According to LAK on r2SCAN geometries, a Ga atom (bonded to 4 O; 2.22 Å from the defect) at interstitial H (charge -1; as a hydroxyl; nearest metals Ga at 2.2 Å, Ga at 2.3 Å, Ga at 2.6 Å, Zn at 2.7 Å and Ga at 2.8 Å) in InGaZnO4 (amorphous, quench rate = 270 K/ps) (remark: such values missed their lab check; a learned potential made the glass; metals trap two of the electrons, and in HSE06 such forms are almost never as stable as charge +1; includes a lasting rearrangement of the glass) has a quadrupole coupling C_Q of ⁷¹Ga of 10.5 MHz.